Calculated properties

| formula | system | functional | remark | result |
|---|---|---|---|---|
| pristine RuAl(110) | O atom (bonded to 2 Al and 2 Ru of the surface; one of 2 alike) of reacted O2 (split into 2 × O (on Al and Ru)), coverage 1.00 × 10¹⁴ cm⁻² | r²SCAN ΔSCF on r²SCAN+rVV10 geometries | its lab check passed, but had no case like this; other products may be lower | O 1s BE (vs. EF, one-point calibration to experiment) 529.71 eV |
| amorphous In-Ga-Zn oxide (In:Ga:Zn = 1:3:2) | O atom (bonded to 1 In, 1 Ga and 2 Zn; 3.84 Å from the defect) at interstitial H (charge +1; as a hydroxyl; nearest metals Ga at 2.3 Å, Zn at 2.7 Å, In at 2.7 Å, Ga at 2.9 Å and In at 2.9 Å) | r2SCAN | not checked against measurements; a learned potential made the glass; without the cell's charged background, about 0.2 eV higher per unit of positive charge; with the core hole its sign may differ | initial-state O 1s binding energy relative to the average for oxygen in the defect-free film 0.21 eV; O 1s binding energy shift in the initial-state approximation, relative to the same atom without the defect 0.29 eV |
| α-cristobalite SiO2(101) with 4.9 single silanols per nm² | Hf atom (in C13H17HfO4; bonded to O and 6 C, and to 2 O of the surface) of the adsorbed product of the step O-Hf(MeCp)2(OMe)* + O3 → O-Hf(MeCp)(OMe)(MeCpO3)* (earlier: Hf(MeCp)2Me(OMe) binds at O-H and loses Me as CH4), coverage 0.61 per nm² | PBEsol ΔSCF on r²SCAN+rVV10 geometries | not checked against measurements; the product may have lower forms; less sure for a transition metal in a compound | core-level Hf 4f7/2 binding-energy shift (relative to Hf bonded to O and 11 C in gaseous Hf(MeCp)2Me(OMe)) 1.03 eV |
| amorphous phase of In-Ga-Zn-O with 1:4:1 cation stoichiometry | O vacancy holding one H (charge 0; as H on metal; the missing O was bonded to 1 In, 1 Ga and 1 Zn; nearest metals Ga at 1.7 Å, In at 1.8 Å, Zn at 2.1 Å, Ga at 3.5 Å and Zn at 3.6 Å) | r2SCAN | not checked against measurements; a learned potential made the glass; it may ionize in a larger cell; this form is never the stable one in HSE06 | standard deviation of the complete electron paramagnetic resonance line shape from hyperfine coupling to indium, gallium and hydrogen nuclei 183.3 mT; residual In, Ga and H hyperfine-induced ESR width without the dominant nucleus (SD of the full spectrum about its centre) 48.4 mT; spin participation ratio (as a fraction of a cell of about 170 atoms) 0.052 |